Formula  Symmetry  System  Method  Result  lab value
CaPbF4  R-3m  In_Pb defect, -1% biaxial strain in the (0001) plane (cubic {111}), 1 in 4 substituted  PBE  M_tot per cell 1 μ_B; highest spin magnetic moment among all atomic sites 0.826 μ_B  -
SrTiO3  Imma  F_O defect (6-fold site), doped with 8.33% fluorine  optB86b-vdW  calculated width of the largest electronic gap close to E_F 2.081 eV; calculated HOMO-LUMO energy gap ΔE_HL 0.000 eV  undoped SrTiO3 (cubic perovskite, Pm-3m): band gap 3.2 eV
MgLa6Al  P4/mmm  V_Mg^0 defect, 32-site supercell  PBEsol  density of states N(E) averaged over approximately E_F ± 0.4 eV 1.340 states/eV per atom  -
SnGe3Si2N8  Pm  V_Ge^0 defect (site 2 of 3), 28-site supercell  PBEsol  mean radial shift ⟨Δr⟩ of the defect's first neighbours (negative if inward) 0.160 Å; maximum host-atom displacement 0.415 Å  -